CH3CH2OH adsorbed on Ru(0001) with an O precoverage of 9.8 nm⁻², slab cell with a surface area of 1.02 nm² by RPBE//rev-vdW-DF2 (remark: the same calculation in rev-vdW-DF2 missed its lab check on clean surfaces) → adsorption energy (negative if bound) -0.22 eV, change in adsorption energy from the clean surface (positive if weaker) -0.19 eV
reaction 7 Al(C2H5)3(g) + ZrF4(g) → ZrAl3(s) + 4 Al(C2H5)2F(g) + 13 C2H4(g) + 13/2 H2(g) by rev-vdW-DF2 (remark: this method missed its lab check, putting depositions too far uphill) → electronic reaction energy 10.23 eV, reaction free energy with each gas at 1 bar (200 °C) -1.12 eV, reaction free energy with each gas at 1 bar (300 °C) -3.12 eV, reaction free energy with each gas at 1 bar (400 °C) -5.09 eV
gas-phase dissociative ionization e⁻ + Pt(CO)3(PMe3) → Pt(CO)2(PMe3)⁺ + CO + 2 e⁻ by B2GP-PLYP-D3(BJ)//ωB97X-D3(BJ) (remark: not checked against measurements) → thermochemical threshold energy at 0 K 7.94 eV
rhombohedral barium titanate, Pt at an interstitial site by G0W0@r2SCAN + r2SCAN relaxation energies (remark: a lower state may be missing; spin-orbit coupling matters here, and is left out; less sure for a partly filled d or f shell; the host's gap is unsure; not converged with the cell's size; not checked against measurements) → transition level above valence band (+3/+2) 0.70 eV
O interstitial near the SiO2/Si(001) interface (model 2), 5.7 Å inward from interface 2 in amorphous SiO2, bonded to 1 O + 1 Si at q = 0 and to 2 Si at q = -2 by r²SCAN (remark: one site in one model; the same calculation in HSE06 missed its lab check) → effective correlation energy U (charge -1) -0.38 eV
RuAl(110) with a terrace F coverage of 9.0 nm⁻², etch step *RuF3 + *F → RuF4(g) (the Ru is an adatom, and takes F from the terrace), 1.00 nm² slab cell by RPBE//r2SCAN+rVV10 (remark: not checked against measurements; includes a rearrangement of the surface; its electronic state is in doubt; other bonds change too; r2SCAN+rVV10's magnetism here may be an artefact; the initial surface has a lower form) → reaction energy (to the adsorbed products, before desorption) 0.60 eV
bare a-InGaZnO4, reaction Si2Cl6 → SiCl3* + SiCl3* (dissociative adsorption; SiCl3 = trichlorosilyl), A_cell = 1.16 nm² by transition-state theory on HSE06-D3(BJ)//r2SCAN+rVV10 (remark: r2SCAN+rVV10 missed its lab check on barriers; a barrierless path may exist; one patch of a glass that a learned potential made) → log10 of the rate constant of crossing the barrier in s⁻¹ (from the adsorbed state, 100 °C) 11.9
non-crystalline SiO2 bearing 4.1 surface OH groups per nm², reaction O-SiMe2Cl* + H2O → O-SiMe2(OH)* + HCl (co-reactant's ligand exchange; following O-H* + SiMe2Cl2 → O-SiMe2Cl* + HCl; the grafted Si is bonded to one O of the surface), A_cell = 1.45 nm² by HSE06-D3(BJ)//r2SCAN+rVV10 (remark: one patch of a glass that a learned potential made) → lowest unoccupied level of the slab (after the step, with any gaseous product gone, relative to vacuum) -1.45 eV